According to r²SCAN, Mo at the Rh(111)/TiN(001) coincidence interface (preferred site, area per solute 1.00 nm², surface cell ratio 16:11, relative rotation 4.3°, residual TiN strain 2.4% / -0.8%) (remark: an idealized interface, with no sites tried inside the TiN) has a shortest Mo-Rh distance from the solute of 2.61 Å, a Bader charge of the Mo solute of 1.08 e, a Hirshfeld magnetic moment of the Mo solute of 0.00 μB and a Voronoi volume of the Mo solute of 13.8 Å³.